Calculated properties

* Sr4O2TeSe in Amm2: hybrid DFT (HSE06) mean Se–neighbor distance (17 nearest neighbors) 3.755 angstrom